First-principles data

Compound  System  Method  Remark  Result
an O vacancy near the interface of SiO2 on Si0.75Ge0.25(001) strained to Si  2.0 Å into the amorphous SiO2 from interface 1, total charge 0, reaction: Si-Si + HCl → Si-Cl + H-Si  RPBE + transition-state theory with a kT/h prefactor  one path at one site in one model; may include a change elsewhere in the stack; not checked against measurements  log10 of the zero-point-corrected forward rate per second (at 125 °C) 1.1; log10 of the zero-point-corrected forward rate per second (at 400 °C) 6.1; log10 of the zero-point-corrected reverse rate per second (at 125 °C) -9.6; log10 of the zero-point-corrected reverse rate per second (at 400 °C) -0.2
stibnite Sb₂S₃  Ta at the Sb position (TaSb), substitutional on Wyckoff letter c (multiplicity 4), sulfur coordination number 5, mean neighbour distance 2.70 Å  r²SCAN+rVV10 with HSE06 band edges  a lower state may be missing; a further charge may be stable  highest stable charge 2 e
CH₃N(CH₂)CH₂CH₂N/CoSi₂(110) with mixed Co/Si termination  -  rev-vdW-DF2  -  net Bader charge on the adsorbate -1.98 e; work function change on adsorption (one adsorbate per 1.21 nm²) -1.01 eV; highest harmonic wavenumber of the adsorbate 3035 cm-1
adsorbate-free Cu (100) facet  Cl atom (bonded to B, and to Cu of the surface; one of 2 alike) of intact adsorbed BCl3, 0.99 nm⁻² coverage  r²SCAN ΔSCF on r²SCAN+rVV10 geometries  not checked against measurements  core-level Cl 2p3/2 binding-energy shift (relative to Cl bonded to B in gaseous BCl3, after adding the adsorbate-free surface's work function) -3.08 eV; initial-state part of the Cl 2p3/2 shift (relative to Cl bonded to B in gaseous BCl3, after adding the adsorbate-free surface's work function) -0.10 eV; final-state (screening) part of the Cl 2p3/2 shift (relative to Cl bonded to B in gaseous BCl3, after adding the adsorbate-free surface's work function) -2.98 eV
product complex of the gas-phase ligand exchange Ni(acac)2 + AlI3 → Ni(acac)I + Al(acac)I2  triplet; acac: acetylacetonate  PW6B95-D3(BJ)//ωB97X-D3(BJ)  not checked against measurements; a ground state's spin is unsure  enthalpy at 298 K relative to the separated reactants -208.5 kJ/mol
the reaction Ir(C2H4)2(Cp)* → Ir(C2H4)(Cp)* + C2H4* on Ir(100)  -  r²SCAN+rVV10//rev-vdW-DF2  this method puts whole depositions too far uphill; an adsorbate's ring lies on the surface, and has nearly left its metal  reaction energy (each species adsorbed separately) -3.91 eV
(100)-oriented Si₀.₅Ge₀.₅ (2×1 surface reconstruction, termination of 1 Cl/dimer atom)  one impact of a neutral 35 eV Ar atom, incident along the surface normal, aim point 0.1 Å from the topmost Si, trajectory 0.64 Å from Cl (1.9 Å above the top) and 0.10 Å from a top Si, T = 0 K, at peak force on the projectile  r2SCAN  not checked against measurements; one trajectory, not a mean  potential energy (relative to the slab at rest and the projectile far away) 15.54 eV
elementary step SiH₂Cl₂* → SiH₂Cl* + Cl* on RuSi(110) (CsCl structure, Ru/Si termination) precovered with 14.4 Si nm⁻²  0.97 nm² surface supercell  harmonic transition-state theory on rev-vdW-DF2  this method missed its lab check on clean surfaces' barriers  log10 of the forward rate constant in s⁻¹ (200 °C) 2.3; log10 of the forward rate constant in s⁻¹ (300 °C) 4.0; log10 of the forward rate constant in s⁻¹ (400 °C) 5.2; log10 of the reaction probability per collision from the gas (300 °C) -8.8
substrate-free Hf₀.₅Zr₀.₅O₂ film with a thickness of 6 cation layers, cut parallel to the (010) plane of the polar Pca21 crystal  polar axis c, Hf and Zr in alternate planes, 2×1 cell, bare, doped with 1 Si for Hf per 53 Å² cell, dopants in the outermost cation layer  one-shot HSE06 on r²SCAN+rVV10 orbitals and geometries  the same calculation in r2SCAN+rVV10 missed its lab check  segregation energy from the film's middle (negative if favorable) -1.292 eV per Si
Ge dangling bond (backed by two Si and one Ge) with N in place of the Ge near the interface of SiO2 on relaxed Si0.5Ge0.5(001)  0.9 Å from interface 1 on the Si₀.₅Ge₀.₅ side  TASK  one site in one model; the same calculation in HSE06 missed its lab check  transition level above valence band of Si0.5Ge0.5 (0/-2) 0.86 eV
gaseous CoBr2  name: cobalt dibromide  G0W0@ωB97X-D3(BJ)//ωB97X-D3(BJ)  not checked against measurements  binding energy of occupied level 13 (counted from the highest, with levels of like energy grouped) 15.5 eV; binding energy of occupied level 14 (counted from the highest, with levels of like energy grouped) 24.0 eV; binding energy of occupied level 15 (counted from the highest, with levels of like energy grouped) 24.3 eV
bare (110) face of RuAl  surface Ru atom (bonded to 6 Al and 4 Ru, and to 2 C and Co of the adsorbate; 0.2 Å above the adsorbate-free surface's top heavy atom; one of 2 alike) beside intact adsorbed CoCp2, 1.00 nm⁻² coverage  PBEsol ΔSCF on r²SCAN+rVV10 geometries  its lab check passed, but had no case like this; partly dissociated, with a bond stretched by over 18%; may be in another magnetic state; at best metastable, as a reacted form is lower  core-level Ru 3d5/2 binding-energy shift (relative to the substrate's own line) 0.35 eV